When a neutral Ca-on-Sn antisite in Ca3SnSe4 (Pmmm) (32-atom cell, from the pure elements) is calculated with r2SCAN+D3(BJ) (remark: doubtful: it includes the strain energy of another functional's geometry), the ΔE_f is -3.9 eV. We ran RPBE on the point defect Ge(Te)⁰ (next to 3 Bi and 3 Sb) in a sheet of GeBiSbTe₄ (28-atom cell, from the pure elements) (remark: doubtful: it includes the strain energy of another functional's geometry) and found that its ΔE_f is 1.6 eV. When the point defect V(O)⁰ (next to 1 Nb and 2 Ru) in RuNbO₄ (Cmmm) (24-atom cell, from the pure elements) is calculated with GGA-PBE (remark: doubtful: it includes the strain energy of another functional's geometry), the ΔE_f is 3.5 eV. When the point defect V(Si)⁰ (site 1 of 6) in Sn₂Si₆C₇Ge (P3m1) (48-atom cell, from the pure elements) is calculated with SevenNet-l3i5 (machine-learned potential), the ΔE_f is 6.0 eV. When a neutral N vacancy (site 4 of 4) in Hf8N5 (P-4m2) (26-atom cell, N-rich) is calculated with GGA-PBEsol, the ΔE_f is 3.4 eV. When the point defect V(N)⁰ (next to 1 Nb and 5 Zr) in Zr₃NbN₄ (Cmmm) (32-atom cell, from the pure elements) is calculated with r2SCAN+rVV10 (remark: doubtful: it includes the strain energy of another functional's geometry), the ΔE_f is 3.4 eV. We ran MACE-MPA-0+D3(BJ) (machine-learned potential) on the point defect Hᵢ⁰ in CaS (I4/mmm) (under -1.5% of biaxial strain in the (001) plane, 32-atom cell, Ca-rich) and found that its ΔE_f is 1.4 eV. We ran GGA-PBEsol on a neutral Si vacancy (site 1 of 3) in Si6GeC5 (P31m) (36-atom cell, from the pure elements) (remark: doubtful: it includes the strain energy of another functional's geometry) and found that its ΔE_f is 2.9 eV. When the point defect W(Zr)⁰ in ZrW₂ (I4₁/amd) (under -2.4% of biaxial strain in the (001) plane, 24-atom cell, W-rich) is calculated with GGA-PBEsol (remark: doubtful: it includes the strain energy of another functional's geometry), the ΔE_f is 1.4 eV. We ran r²SCAN on the point defect V(Sn)⁰ (site 3 of 3) in ordered Sn₀.₃₇₅Si₀.₁₂₅Ge₀.₅ (Cm) (32-atom cell, from the pure elements) and found that its ΔE_f is 1.7 eV. When the point defect Gaᵢ⁰ in ordered In₀.₅Ga₀.₅N (Cm) (36-atom cell, from the pure elements) is calculated with PET-OMat-S+D3(BJ) (machine-learned potential), the ΔE_f is 4.9 eV. We ran GGA-PBE on a neutral Ti vacancy in ScTi3N4 (Pm-3m) (32-atom cell, from the pure elements) and found that its ΔE_f is 3.6 eV.